Computed values

Compound, System, Functional, Remark, Net s spin on the atom (in its PAW sphere) [electrons], Net p spin on the atom (in its PAW sphere) [electrons], Net d spin on the atom (in its PAW sphere) [electrons]
amorphous InGaZnO4 of low density (5.24 g/cm³), "Zn atom (neighbours O at 1.81, 1.83 and 2.02 Å; nearest metal Ga at 3.02 Å; 2.45 Å from the defect) at an O vacancy (charge +1; the missing O was bonded to 1 Ga and 3 Zn; nearest metals Ga at 1.8 Å, Zn at 2.5 Å, Zn at 2.5 Å, Zn at 2.7 Å and Zn at 3.7 Å)", HSE06 on r2SCAN geometries, a learned potential made the glass; this form is never the stable one in HSE06, 0.000, 0.005, 0.008